PBE run on (0 0 1) B20-type manganese monogermanide surface, 7.1 Å film finished: surface energy σ = 1.3 J m-2
PBE run on (11-20) Al4As2PSb surface (R3m), 10.2 Å film finished: surface energy σ = 0.6 J m-2
PBEsol run on (1 0 0) GeMoSi surface (I4mm), 11.4 Å film finished: surface energy σ = 2.6 J m-2
SevenNet-0 (machine-learned potential) run on NiB (Cmcm), (001) surface, 8.9 Å film finished: surface energy σ = 1.9 J m-2
PBEsol run on (10-10) delafossite copper indium oxide surface, 5.7 Å film finished: surface energy σ = 1.3 J m-2
MACE-MPA-0 (machine-learned potential) run on Bi2OSe2 (P4/nmm), (100) surface, 4.0 Å film finished: surface energy σ = 0.2 J m-2
PET-OMAD-S (machine-learned potential) run on (1 1 0) antifluorite disodium selenide surface, 14.5 Å film finished: surface energy σ = 0.4 J m-2
PET-OMat-S (machine-learned potential) run on (1 0 1) theta-Al2Cu surface (I4/mcm), 7.6 Å film finished: surface energy σ = 1.1 J m-2
SevenNet-0 (machine-learned potential) run on Ca4Bi2O (I4/mmm), (100) surface, 11.7 Å film finished: surface energy σ = 0.5 J m-2
r²SCAN run on (1 0 0) Ga2Zr3 surface (P4/mbm), 10.9 Å film (remark: doubtful: it includes the strain energy of another functional's geometry) finished: surface energy σ = 2.2 J m-2
r2SCAN+D4 run on (1 1 0) magnesium monoxide surface, 6.0 Å film finished: surface energy σ = 2.6 J m-2 [measured: MgO (Fm-3m): surface energy = 1.2 J/m² (298 K)]
SevenNet-0 (machine-learned potential) run on Al2NP (R-3m), (11-20) surface, 4.7 Å film finished: surface energy σ = 0.9 J m-2
PBE run on (1 1 0) Mo2TaW2 surface (I4/mmm), 9.0 Å film finished: surface energy σ = 3.0 J m-2
PBE run on (0 1 0) AsNb3P3Ta surface (Cm), 8.4 Å film finished: surface energy σ = 2.5 J m-2
LDA run on (11-20) As4Ga5P surface (R3m), 6.0 Å film (remark: doubtful: it includes the strain energy of another functional's geometry) finished: surface energy σ = 0.9 J m-2
LDA run on (11-20) silver indium disulfide surface (P3m1), 8.2 Å film (remark: doubtful: it includes the strain energy of another functional's geometry) finished: surface energy σ = 0.3 J m-2